DFT results

ZnSrAsF [P4/nmm] by HSE06 -> calculated smallest direct gap 1.521 eV
intermetallic Mn$_{6}$FeCoNi$_{4}$ [I4/mmm] by AM05 (remark: doubtful: it includes the strain energy of another functional's geometry) -> formation energy 0.1 eV per atom
intermetallic Pd$_{3}$Zn [P$\bar{6}$m2] by PBEsol -> density of states within about 0.2 eV of the Fermi level 0.941 states/eV per atom, mean Fermi velocity 3.609 10⁵ m/s, Drude plasma energy (mean over directions) 5.934 eV, Drude plasma energy (in the basal plane) 6.229 eV, Drude plasma energy (along c) 5.295 eV, resistivity times mean free path, ρλ (mean over directions) 8.693 10⁻¹⁶ Ω m²
CsKZrF$_{6}$ (cesium potassium zirconium fluoride) [P312] by PBEsol (remark: doubtful) -> hole mass (harmonic mean over directions) 3.397 m_e
intermetallic Cu$_{2}$Al [P$\bar{3}$m1] by HSE06 -> volume 13 Å³ per atom
Ti$_{6}$Zr$_{3}$CN$_{2}$ [C2/m], +2.4% biaxial strain in the (001) plane by r2SCAN -> volume 16 Å³ per atom
intermetallic PtAu$_{2}$In [I$\bar{4}$m2] by HSEsol+SOC -> calculated band gap 0.0 eV
Ge2O [P-3m1] by HISS -> density of states within about 0.2 eV of the Fermi level 0.259 states/eV per atom, mean Fermi velocity 12.18 10⁵ m/s
intermetallic MgTi$_{2}$Ir [Fm$\bar{3}$m] by optPBE-vdW -> elastic Debye temperature 278.5 K
intermetallic CoAu$_{2}$CuSn$_{2}$ [Immm], +0.75% uniaxial strain along [100] by PBEsol+DMFT (remark: not the ground state) -> largest lasting moment of a d shell in the paramagnet 0.604 μB, largest instantaneous moment of a d shell 1.488 μB, mass enhancement of the quasiparticles 1.670
KLuSe$_{2}$ (potassium lutetium selenide) [P$\bar{3}$m1], -1% biaxial strain in the (10-10) plane by PBEsol -> calculated band gap 1.8 eV
intermetallic RuCo$_{2}$Ni$_{2}$ [R$\bar{3}$m], +1.6% biaxial strain in the (0001) plane by r2SCAN -> density of states within about 0.2 eV of the Fermi level 1.097 states/eV per atom, spin polarisation near the Fermi level -37.32 %, largest spin moment on one atom 1.971 μB, energy relative to the unstrained cell 8.875 meV/atom, mean in-plane stress, positive in tension 7.440 GPa
SrNaN [Cmcm] by PET-MAD-S 1.6 (machine-learned potential) (remark: without LO-TO splitting) -> highest zone-center phonon frequency 337 cm⁻¹
Mo$_{4}$C (molybdenum carbide) [I4$_{1}$/amd] by LAK -> calculated band gap 0.0 eV
SrGeF$_{6}$ [Fm$\bar{3}$m], -2.4% biaxial strain in the (111) plane by HSE06 -> calculated band gap 8.7 eV
MgCd$_{2}$ZnSe$_{4}$ (magnesium cadmium zinc selenide) [Pm] by PBEsol -> volume 26 Å³ per atom